Calculated properties

Y6MoO12 (#148) by r2SCAN+D3(BJ) (remark: doubtful) → electron band mass 6.25 m_0
Li2YSbSe4 (#10) by rMGGAC → electron band mass 0.42 m_0
Sc2Ga3N5 (Imm2) by r2SCAN+SOC → electron band mass 0.82 m_0
Rb4Br3I (#65) by HSE06 → electron band mass 0.37 m_0
CsRbS2 (#44) by LDA → electron band mass 0.64 m_0
Ba2AlTaO6 (barium aluminum tantalate) (#123) by PBEsol (remark: doubtful) → electron band mass 0.41 m_0
Zr2Sn3S7Se3 (#156) by r2SCAN+D3(BJ) → electron band mass 0.57 m_0
LiK2BiF6 (R-3) by r2SCAN → electron band mass 1.80 m_0
Al4AsP3 (#25) by LMBJ → electron band mass 0.35 m_0
GdGaO3 (C2/m) by r2SCAN → electron band mass 0.38 m_0
NaLi3Cl4 (#44) by HSE06 → electron band mass 0.50 m_0
Mg2Al2S2Se3 (#164) by rVV10 → electron band mass 0.18 m_0